compound & case & functional & remark & interatomic distance of the F-Mo bond (substrate to adsorbate) [Å] \\
\hline
fluorinated rutile SnO2(110) with terminal and bridging F coverages of 4.7 and 4.7 nm⁻² & surface F atom (bonded to Mo of the adsorbate; 0.9 Å above the adsorbate-free surface's top heavy atom) beside reacted MoO2Cl2 (turned into Cl2FMoO2 (with F from the slab, on F and Sn)), adsorbed at a surface density of 0.78 × 10¹⁴ per cm² & r2SCAN+rVV10 & other products may be lower & 1.90 \\